Simulation summary

DFT-r2SCAN run on CuCrTiS4 (Imma), +0.5% biaxial strain in the (100) plane finished: volume = 17.6 Å³/atom
DFT (LDA) run on AsPSeTe2 (No. 160) finished: volume = 24.4 Å³/atom
rigid-ion Morse (force field) run on GeSi2O6 (No. 5), (001) plane strained biaxially by +1.6% finished: volume = 14.2 Å³/atom
DFT-PBE run on YBiAl2O6 (R32) finished: volume = 10.7 Å³/atom